Crystal, Symmetry, Method, Remark, Mixing energy relative to In₃Al₃S₂Te₄ and In₃Al₃Se₂Te₄ in the Cm structure [meV atom⁻¹]
In3Al3SeSTe4, Cm, PET-MAD-S 1.6 (machine-learned potential), doubtful: it includes the strain energy of another functional's geometry, -0.269